First-principles data

With r²SCAN with half a core hole, we obtain for an O atom (neighbours In at 2.09 Å (which has 5 O), In at 2.14 Å (5 O), In at 2.22 Å (5 O), In at 2.32 Å (5 O); 2.66 Å from the defect) at an O vacancy (charge +2; the missing O was bonded to 3 In; nearest metals In at 2.3 Å, In at 2.5 Å, In at 2.7 Å, Ga at 3.2 Å and Ga at 3.6 Å) in a-InGaZnO4 at a low density of 4.75 g/cm³ (remark: such values missed their lab check; a learned potential made the glass) a chemical shift of the O K absorption edge onset vs. the same atom with the defect absent of -0.08 eV and a change in oxygen K-edge X-ray absorption centroid energy from that of the same atom without the defect of -0.38 eV.